Task: estimate the optB88-vdW//rev-vdW-DF2 result for the reaction AlH2(CH3)* → AlH(CH3)* + H* on Al/Co-terminated CoAl(110) (remark: this method puts whole depositions too far uphill).
Answer: ΔrE for separately adsorbed species -0.16 eV

Task: estimate the r²SCAN result for an O atom (bonded to 1 In and 3 Zn; 2.55 Å from the defect) at an O vacancy holding one H (charge -1; as H on metal; the missing O was bonded to 1 In and 3 Zn; nearest metals Zn at 1.5 Å, Zn at 2.0 Å, Zn at 2.1 Å, In at 2.1 Å and In at 3.5 Å) in amorphous In-Zn oxide (In:Zn = 1:3) (remark: not checked against measurements; a learned potential made the glass; it may ionize in a larger cell; metals trap two of the electrons, and in HSE06 such forms are almost never as stable as charge +1; without the cell's charged background, about 0.2 eV higher per unit of positive charge; with the core hole its sign may differ).
Answer: initial-state chemical shift of the O 1s binding energy from its mean in the defect-free film -0.21 eV and O 1s binding energy shift without final-state effects, relative to the same atom in the absence of the defect -0.33 eV

Task: estimate the r²SCAN-D4/SMD//B3LYP-D4 result for the aqueous reaction in which ethaneperoxoic acid oxidizes Ge(OH)3-H at its Ge–H bond (extra explicit H2O: 3, etchant: 1 mol/L, reaction type: multistep oxidation) (remark: this method missed its lab check).
Answer: relative Gibbs energy of the pre-reactive complex (25 °C, separated reactants as zero) 14.9 kJ mol⁻¹, free energy of activation from the separated reactants to the first transition state at 25 °C (Ge–O bond formation with 2 hydrogen transfers) 45.6 kJ mol⁻¹, ΔG(INT) vs. separated reactants (adduct, 25 °C) 30.2 kJ mol⁻¹, Gibbs energy at 25 °C of the 2nd TS (forming bond H–O, breaking bonds Ge–H and O–O) minus that of the separated reactants 74.7 kJ mol⁻¹ and G(product complex) − G(separated reactants) at 25 °C -362.0 kJ mol⁻¹

Q: What does r²SCAN give for a freestanding 3.1-nm-thick (111)-oriented thin film of Cu (copper) in #225 (15 atomic layers thick, top surface covered by an ordered fluorine overlayer at 9 atoms nm⁻²) (remark: this method missed its lab check on elements' work functions)?
A: The electron work function W, mean of the top and bottom sides is 5.72 eV.

Q: What does r²SCAN ΔSCF on HSE06 geometries give for an Al atom (bonded to 4 O at 1.73 to 1.81 Å; 3.1 Å from the defect's centre; 0.9 Å into the amorphous InGaZn4O7 from the interface) at an O vacancy with added 2 H (charge +4; 1.6 Å into the amorphous Al2O3 from the interface) in a stack of a-Al2O3/a-InGaZn4O7 stack (remark: atoms' shifts narrowly missed their lab check; one small model of the interface; includes a wider rearrangement of the stack; atoms move off their sites; the passivant doesn't stay bonded at the defect; the frozen core made Al's shifts 12% off in test molecules; includes this model's interface dipole)?
A: The aluminum 2p binding energy minus its average over the interior of the amorphous Al2O3 lacking the defect is 1.08 eV.

Q: What does ωB97X-D3(BJ) give for the protolytic elimination of H2 from SiH3N(CH3)2 + HCl to form SiH2ClN(CH3)2 in the gas phase?
A: The length of the newly formed Si–Cl bond in the first product is 2.07 Å, the Mayer's bond order for the new silicon-chlorine bond in the first-listed product is 1.11, the Hirshfeld charge of Si in the first product is 0.36 e, the H–H bond distance (new bond, second product) is 0.76 Å and the Mayer bond order between the two newly bonded H atoms of the second product is 1.00.

Task: estimate the rev-vdW-DF2 result for the dissociation step H2(a) → 2 H(a) over Mo(110) with an adlayer of 1.1 C6H6 per nm² (supercell area of 1.75 nm²) (remark: not checked against measurements).
Answer: ΔrE for separately adsorbed species -1.06 eV

Q: What does HSE06 on r²SCAN geometries give for an In atom (bonded to 5 O at 1.99 to 2.46 Å) in amorphous multicomponent oxide with In, Ga and Zn cations in a mole ratio of 5:1:3 (defect-free, melt-quenched sample 4) (remark: such values missed their lab check, which had only other elements; a learned potential made the glass)?
A: The ¹¹⁵In NQCC (C_Q) is -420 MHz.

Q: What does rev-vdW-DF2//r²SCAN+rVV10 give for the etch step *Hf + *OH + HF(g) + NH3(g) → *Hf-F + H2O(g) + NH3(g) (HF turning OH into H2O, with NH3 as the proton's relay) on monoclinic HfO2(001) after amination, with 3.8 bridging NH2 and 3.8 bridging OH per nm² (1.06 nm² supercell) (remark: not checked against measurements; other bonds change too; the barrier may be largely the molecule's release from another site; the surface is metastable, as it has a lower form)?
A: The backward barrier from the adsorbed product state is 0.49 eV and the maximum energy climb along the path through desorption, from any state to a later one is 1.33 eV.

Q: What does LAK give for La3Te4 in #220 (cell and coordinates from the r²SCAN meta-GGA) (remark: without dispersion, so weakly bound layers or chains may lie too far apart)?
A: The average Fermi velocity is 2.61 ×10⁵ m/s.

Task: estimate the harmonic transition-state theory on r²SCAN+rVV10//rev-vdW-DF2 result for the elementary step CH2C(O)CHCO* + O* → CHC(O)CHCO* + OH* on Co(0001) (remark: the same calculation in rev-vdW-DF2 missed its lab check on barriers).
Answer: log10(kf/s⁻¹) at 200 °C, per site at unit coverages -1.7, log10(kf/s⁻¹) at 300 °C, per site at unit coverages 0.9, log10(kf/s⁻¹) at 400 °C, per site at unit coverages 2.7 and log10 of the site-normalized backward rate constant in s⁻¹ at unit coverages, 300 °C 6.3

Task: estimate the scalar-relativistic r²SCAN result for an isolated pair of neutral Na and Os atoms (lowest electronic state found).
Answer: energy separation of the two lowest-lying electronic configurations found at an internuclear distance of 0.35 Å 0.92 eV, energy separation of the two lowest-lying electronic configurations found at an internuclear distance of 0.4 Å 0.44 eV, energy separation of the two lowest-lying electronic configurations found at an internuclear distance of 0.45 Å 0.19 eV, energy separation of the two lowest-lying electronic configurations found at an internuclear distance of 0.5 Å 0.57 eV, energy separation of the two lowest-lying electronic configurations found at an internuclear distance of 0.6 Å 0.19 eV and energy separation of the two lowest-lying electronic configurations found at an internuclear distance of 0.7 Å 0.35 eV

Q: What does ωB97M-V//ωB97X-D3(BJ) give for the gas-phase dissociative ionization e⁻ + GaMe(OSiMe3) → GaMe⁺ + OSiMe3 + 2 e⁻ (remark: not checked against measurements)?
A: The minimum energy thermochemically required for the reaction at 0 K is 10.82 eV.

Task: estimate the binary-encounter-Bethe (BEB) theory on Hartree-Fock orbitals with an ωB97M-V threshold result for gaseous ZrH2Cl (name: chlorodihydridozirconium) (remark: not checked against measurements; Hartree-Fock's electronic state may differ from DFT's; a structure keeps a stray imaginary mode).
Answer: peak total electron-impact ionisation cross-section 8.87 Å² and electron energy at which the ionization cross section peaks 64 eV

Task: estimate the transition-state theory on optB88-vdW//r²SCAN+rVV10 result for the reaction HfCl4 → HfCl3* + Cl* on amorphous TiO2 with 4.1 OH per nm² (1.46 nm² cell, gas at 10 Pa) (remark: r2SCAN+rVV10 missed its lab check on sticking probabilities; one patch of a glass that a learned potential made).
Answer: base-10 logarithm of the unimolecular rate constant from the adsorbed state in s⁻¹ at 250 °C 6.2

Q: What does harmonic transition-state theory on RPBE//rev-vdW-DF2 give for the elementary step SiI2OCH(CH2N(CH3)2)(CH3)* → dmap* + SiI2* on NiSi(111) with Ni/Si termination (dmap: 1-dimethylamino-2-propoxide)?
A: The decadic logarithm of the forward rate coefficient in s⁻¹ at 200 °C is 5.3, the decadic logarithm of the forward rate coefficient in s⁻¹ at 300 °C is 6.5 and the decadic logarithm of the forward rate coefficient in s⁻¹ at 400 °C is 7.4.